Simulation summary

Q: What does DFT (r2SCAN) give for an O atom (bonded to 3 Zn; 3.29 Å from the defect) at an O vacancy holding two H (charge +2; as one H on metal and a hydroxyl; the missing O was bonded to 2 In and 2 Zn; nearest metals In at 2.2 Å, In at 2.6 Å, Zn at 2.7 Å, Zn at 3.0 Å and In at 3.8 Å) in amorphous In-Ga-Zn-O (In:Ga:Zn = 2:1:2) (remark: not checked against measurements; a learned potential made the glass; the structure isn't a minimum in HSE06; without the cell's charged background, about 0.2 eV higher per unit of positive charge; with the core hole its sign may differ)?
A: The initial-state O 1s core-level binding energy shift relative to the O average in the defect-free film is -0.02 eV and the initial-state O 1s core-level binding energy shift relative to the same atom in the defect-free structure is -0.12 eV.

Q: What does r2SCAN+rVV10 give for one Sb atom on free-standing pristine monolayer h-BN (where it lands, in a periodic sheet of 72 atoms)?
A: The highest occupied molecular orbital (HOMO) energy with respect to the vacuum on the atom's side of the sheet is -5.59 eV and the LUMO energy relative to the vacuum level on the atom's side is -3.02 eV.

Q: What does harmonic transition-state theory on rev-vdW-DF2 give for the elementary step NH2NH* + * → NHNH* + H* on Ru(10-11) (remark: this method missed its lab check on barriers)?
A: The log10(k_1/s⁻¹), forward step, T = 200 °C is 6.6, the log10(k_1/s⁻¹), forward step, T = 300 °C is 7.7, the log10(k_1/s⁻¹), forward step, T = 400 °C is 8.5 and the log10 of the reverse rate constant in s⁻¹ at 300 °C, per site at unit coverages is 0.4.

Task: estimate the HSE06 on r2SCAN+rVV10 geometries result for an isolated slab with 6 metal-atom layers built from bulk P21/c Hf0.5Zr0.5O2 in the (100) orientation (alternating Hf and Zr planes, 1 NH3 adsorbed per 27 Å² cell on each surface) (remark: this method missed its lab check; sensitive to the arrangement of H; the k-mesh can miss a band edge).
Answer: mean bulk-based ionization potential (IP) of the top and bottom surfaces 6.54 eV

Q: What does optB88-vdW//rev-vdW-DF2 give for the reaction IrCp(CO)2* + O* → Ir(CO)2* + cyclo[CH(O)CHCHCHCH]* on Ir(111) (remark: the same calculation in rev-vdW-DF2 missed its lab check; the saddle is only one stage's, and another may be higher; DFT didn't follow the whole path)?
A: The activation energy relative to the separately adsorbed reactants is 1.35 eV.

Q: What does r2SCAN+rVV10 give for antimony-doped tetragonal Hf0.5Zr0.5O2 (space group P42/nmc) with Sb on 18.8% of its cation sites and compensating vacancies on 4.69% of its O sites (cell and ions relaxed to zero stress, single Hf13Zr13Sb6O61 SQS cell) (remark: the tetragonal cell is distorted, and is tetragonal only on average)?
A: The mean Bader charge on Sb atoms is 2.02 e, the mean Bader charge on Hf atoms is 2.73 e, the mean Bader charge on Zr atoms is 2.69 e and the mean Bader charge on O atoms is -1.35 e.

Task: estimate the r2SCAN+rVV10 result for the reaction O-Mg(C5H5)* + H2O → O-Mg(OH)* + CpH (co-reactant's ligand exchange; following O-H* + MgCp2 → O-Mg(C5H5)* + CpH; the grafted Mg is bonded to one O and one OH of the surface) on hydroxylated α-cristobalite SiO2(101) with 4.9 single silanols per nm² (in-plane supercell area 1.63 nm²) (remark: this method missed its lab check on barriers).
Answer: ΔE‡ (from the adsorbed state) 0.69 eV, relative energy of the transition state (zero = separated reactants) -0.37 eV, barrier for the back reaction of the adsorbed products 0.41 eV and effective energy barrier including the desorption step (largest climb from any state to any later state) 0.98 eV

Task: estimate the optB88-vdW//rev-vdW-DF2 result for an adlayer of atomic Cl on Si-terminated Mo5Si3(110) (1.01 nm² cell) (remark: not checked against measurements; the surface itself rearranges).
Answer: E_f per adsorbate at 14.9 nm⁻² (average, referenced to Cl2(g)) -1.11 eV

Task: estimate the unimolecular rate theory on PBE0-D3(BJ) result for gaseous Al(C2H5)2Br (10 Pa in 100 Pa of N2) (remark: the same calculation in ωB97M-V missed its lab check on main-group rates).
Answer: log₁₀ of the overall single-step unimolecular decomposition rate (s⁻¹) at 100 °C -6.1, log₁₀ of the overall single-step unimolecular decomposition rate (s⁻¹) at 200 °C -2.0, log₁₀ of the overall single-step unimolecular decomposition rate (s⁻¹) at 300 °C 0.6, log₁₀ of the overall single-step unimolecular decomposition rate (s⁻¹) at 400 °C 2.5 and thermal decomposition temperature, defined by k = 0.01 s⁻¹ for total one-step unimolecular decomposition 200 °C

Task: estimate the hybrid DFT (HSE06) result for calcium-doped tetragonal HfO2 (space group P42/nmc) with Ca on 6.25% of its cation sites and compensating vacancies on 3.12% of its O sites (cell and ions relaxed to zero stress, single Hf30Ca2O62 SQS cell) (remark: not checked against measurements; the tetragonal cell is distorted, and is tetragonal only on average).
Answer: calculated band gap (counting any defect levels) 5.9 eV

Q: What does LAK on r2SCAN geometries give for an In atom (with a share of the trapped electrons; neighbours O at 2.15, 2.15, 2.27 and 2.45 Å; nearest metal In at 2.97 Å; 3.25 Å from the defect) at interstitial H (charge -1; as a hydroxyl; nearest metals Ga at 2.4 Å, In at 2.6 Å, In at 2.7 Å, Ga at 2.7 Å and Ga at 2.9 Å) in low-density a-InGaZnO4 (ρ = 5.53 g/cm³) (remark: such values missed their lab check, which had only other elements; a learned potential made the glass; metals trap two of the electrons, and in HSE06 such forms are almost never as stable as charge +1)?
A: The ¹¹⁵In quadrupolar coupling constant C_Q is -248 MHz and the η_Q is 0.61.

Task: estimate the optB88-vdW//rev-vdW-DF2 result for MoCl4* on Mo(321) (remark: the same calculation in rev-vdW-DF2 missed its lab check; some starts fell apart, so it may be short-lived).
Answer: energy of adsorption (negative = exothermic) -5.90 eV and formation energy relative to Mo(s), HCl(g) and H2(g) -6.70 eV

Q: What does DFT (r2SCAN) give for a Ga atom (bonded to 4 O; 3.86 Å from the defect) at an O vacancy holding one H (charge -1; as H on metal; the missing O was bonded to 2 In and 1 Ga; nearest metals In at 1.9 Å, Ga at 2.1 Å, In at 2.3 Å, Zn at 2.7 Å and Zn at 3.2 Å) in amorphous In-Ga-Zn-O (In:Ga:Zn = 2:1:1) (remark: not checked against measurements; a learned potential made the glass; it may ionize in a larger cell; metals trap two of the electrons, and in HSE06 such forms are almost never as stable as charge +1; without the cell's charged background, about 0.2 eV higher per unit of positive charge; with the core hole its sign may differ)?
A: The initial-state Ga 1s core-level binding energy shift relative to the Ga average in the defect-free film is 0.12 eV and the initial-state Ga 1s core-level binding energy shift relative to the same atom in the defect-free structure is -0.11 eV.

Task: estimate the B3LYP-D4/C-PCM with no outer waters result for [Ir(NH3)6]3+ (solvent: water) (singlet with an octahedral ligand arrangement).
Answer: highest harmonic vibrational frequency 3526 cm^-1

Q: What does DFT (r2SCAN) give for MgO [Fm-3m] (in shear on (001) along [100], other stresses relaxed)?
A: The stored elastic energy under 1.4% shear deformation is 0.9 meV per atom, the stored elastic energy under 3.5% shear deformation is 5.6 meV per atom, the stored elastic energy under 7% shear deformation is 22.4 meV per atom, the stored elastic energy under 10.5% shear deformation is 50.1 meV per atom, the stored elastic energy under 14% shear deformation is 88.2 meV per atom and the stored elastic energy under 17.5% shear deformation is 135.8 meV per atom.

Task: estimate the HSE06 on r2SCAN geometries result for an O atom (bonded to 4 In; 2.33 Å from the defect) at an O vacancy holding two H (charge 0; as two H on metals; the missing O was bonded to 2 In, 1 Ga and 1 Zn; nearest metals In at 1.8 Å, Ga at 2.1 Å, Zn at 2.4 Å, In at 2.4 Å and In at 3.4 Å) in amorphous In-Ga-Zn oxide (In:Ga:Zn = 2:3:1) (remark: such values missed their lab check; a learned potential made the glass).
Answer: nuclear quadrupole coupling constant C_Q of ¹⁷O 4.17 MHz

Q: What does HSE06 on r2SCAN geometries give for an In atom (bonded to 5 O at 2.06 to 2.23 Å) in non-crystalline In-Zn oxide of metal composition In:Zn = 1:2 (melt-quench model no. 2, without defects) (remark: such values missed their lab check, which had only other elements; a learned potential made the glass)?
A: The ¹¹⁵In quadrupolar coupling constant C_Q is -119 MHz.

Task: estimate the ωB97M-V//ωB97X-D3(BJ) result for the gas-phase dissociation YMeCl2⁻ → YCl2⁻ + CH3 (remark: not checked against measurements).
Answer: dissociation energy at 0 K 2.51 eV

Task: estimate the harmonic transition-state theory on rev-vdW-DF2 result for the dissociation of cyclo[C(CH2)CHCHCHCH]* into cyclo[C(CH2)CCHCHCH]* and H* on Sc/Si-terminated ScSi(010) (c < a < b setting) (remark: this method missed its lab check on barriers).
Answer: log10(k_1/s⁻¹), forward step, T = 200 °C -2.0, log10(k_1/s⁻¹), forward step, T = 300 °C 0.6, log10(k_1/s⁻¹), forward step, T = 400 °C 2.5, log10 of the reverse rate constant in s⁻¹ at 300 °C, per site at unit coverages 4.3 and log10 γ at 300 °C, γ = reaction probability per gas-surface collision 0.0

Task: estimate the DFT-PBEsol result for randomly placed H atoms on N sites in TiN [Fm-3m] (12.0 per 100 lattice sites, or 24% of the N sites).
Answer: RMS atomic displacement from lattice sites 0.05 Å and largest principal strain against the perfect crystal at equal volume (in any cell, uncertain by up to 2 points) 0.1 %

Q: What does CCSD(T)//ωB97X-D3(BJ) give for gaseous BiO (name: bismuth monoxide) (remark: not checked against measurements)?
A: The IP_vert is 7.94 eV, the adiabatic ionization energy is 8.03 eV, the electron affinity (vertical) is 1.01 eV, the adiabatic electron affinity E_ea is 1.18 eV and the anion vertical detachment energy is 1.11 eV.

Q: What does r2SCAN+rVV10 give for single Pt atom on free-standing ML 1T-HfS2 with a top-bottom S vacancy pair at the shortest possible separation (adsorbed state, relaxed) (remark: this method missed its lab check)?
A: The out-of-plane distance from the centre plane of the sheet is 1.51 Å.

Task: estimate the r2SCAN+rVV10 + transition-state theory with a kT/h prefactor result for regular Al-O bond near the a-Al2O3/a-SiO2 interface (0.6 Å into the amorphous Al2O3 from interface 1, total charge 0, reaction: Al-O + H2 → Al-H + H-O) (remark: one path at one site in one model; not checked against measurements).
Answer: log10(k_f/s⁻¹) with zero-point energy correction at 125 °C -13.4, log10(k_f/s⁻¹) with zero-point energy correction at 400 °C -2.4, zero-point-corrected log10 of the reverse reaction rate in s⁻¹ at 125 °C 5.9 and zero-point-corrected log10 of the reverse reaction rate in s⁻¹ at 400 °C 9.0

Task: estimate the DFT (r2SCAN) result for an O atom (bonded to 2 In and 2 Zn; 2.89 Å from the defect) at an O vacancy (charge 0; the missing O was bonded to 1 In and 3 Zn; nearest metals Zn at 1.7 Å, Zn at 1.8 Å, In at 2.0 Å, Zn at 2.4 Å and In at 3.3 Å) in non-crystalline In-Zn oxide of metal composition In:Zn = 1:3 (remark: not checked against measurements; a learned potential made the glass; with the core hole its sign may differ).
Answer: initial-state O 1s core-level binding energy shift relative to the O average in the defect-free film 0.44 eV and initial-state O 1s core-level binding energy shift relative to the same atom in the defect-free structure 0.07 eV

Task: estimate the B2GP-PLYP-D3(BJ)//ωB97X-D3(BJ) result for gaseous NbH3 (name: niobium trihydride) (remark: not checked against measurements; a structure keeps a stray imaginary mode).
Answer: IP_vert 8.30 eV, adiabatic ionization energy 8.00 eV, electron affinity (vertical) 1.14 eV and adiabatic electron affinity E_ea 1.27 eV

Task: estimate the DFT (r2SCAN) result for an O atom (neighbours Zn at 1.90 Å (which has 4 O), Zn at 1.93 Å (4 O), Zn at 2.05 Å (4 O), In at 2.30 Å (5 O); 2.5 Å from the defect) at interstitial H (charge 0; as H on metal; nearest metals Zn at 1.8 Å, In at 2.0 Å, Zn at 2.8 Å, Zn at 2.9 Å and Zn at 3.0 Å) in amorphous In-Zn oxide (In:Zn = 1:5) (remark: a learned potential made the glass; the structure isn't a minimum in HSE06; this form is never the stable one in HSE06).
Answer: l = 0 component of the spin population in the atom's PAW augmentation sphere 0.003 electrons and atomic p spin population (PAW sphere) 0.067 electrons

Task: estimate the ωB97X-D3(BJ) result for the product complex of the gas-phase protolysis Pt(CH2CHCH2)2 + N2H4 → Pt(CH2CHCH2)(NH2NH) + CH3CHCH2 (singlet).
Answer: distance between the Pt and C atoms whose bond is broken in the reaction 2.18 Å, Mayer bond order of the Pt–C bond broken in the reaction 1.14, distance between the H and N atoms whose bond is broken in the reaction 3.60 Å, Mayer bond order of the H–N bond broken in the reaction 0.00, r_Pt–N (bond formed during the reaction) 2.00 Å and MBO(Pt–N) for the bond formed during the reaction 0.77

Task: estimate the rev-vdW-DF2 result for SiH2F* ⟶ SiH2* + F* at the Si-terminated (011) facet of PtSi (lattice constants b < a < c) (remark: not checked against measurements).
Answer: ΔE_r (each adsorbed species calculated separately) -0.36 eV

Task: estimate the r2SCAN ΔSCF on r2SCAN+rVV10 geometries result for an N atom (bonded to H and 2 C) of gaseous di-sec-butylamine (HNsBu2) (isolated-molecule calculation).
Answer: E_B(N 1s) (E_vac = 0, calibrated to one experimental line) 403.98 eV, N 1s binding energy shift relative to N bonded to 3 H in gas-phase NH3 -1.54 eV, N 1s initial-state shift vs. N bound to 3 H in NH3(g) -0.05 eV and core-hole screening part of the N 1s CLS relative to N coordinated to 3 H in an isolated NH3 molecule -1.49 eV

Q: What does hybrid DFT (HSE06) give for substitutional Cu on the Te site in freestanding 2H-MoTe2 monolayer (remark: not checked against measurements)?
A: The formation energy when neutral (from fcc Cu and solid Te) is 2.70 eV.

Task: estimate the DD-r2SCAN result for fluorine on the carbon site in beta-SiC (most favourable atomic arrangement for each defect charge) (remark: not checked against measurements).
Answer: (3+/2+) thermodynamic transition level above the valence band edge 1.28 eV, pressure coefficient of the energy separation from the VBM up to the (+3/+2) level 4 meV/GPa and pressure coefficient of E_C − ε(+3/+2) -6 meV/GPa

Task: estimate the HSE06 on r2SCAN geometries result for Ga-doped 4H-SiC (P6₃mc, 3.0×10²¹ cm⁻³, 6.25% of C sites substituted) (ordered array of neutral impurities on hexagonal (h) sites, 4 nearest-neighbor Si, pure host's r2SCAN lattice, local symmetry 3m, spin-orbit coupling neglected) (remark: not checked against measurements; another form is close in energy, and other methods may prefer it; the conduction band edge is ill-defined).
Answer: doping-induced shift ΔE of the lowest sublevel of the split CB edge for minority-spin electrons -0.379 eV, spectral weight of the lowest level of the split conduction band edge (minority spin) 15 %, energy of the second-lowest minority-spin CBM-derived level relative to the undoped CBM 0.009 eV, spectral weight of the 2nd-lowest sublevel of the split CB edge for minority spin 33 %, shift on doping of the third-lowest level into which the conduction band edge splits (minority spin) 0.261 eV and spectral weight of the third-lowest level into which the conduction band edge splits (minority spin) 21 %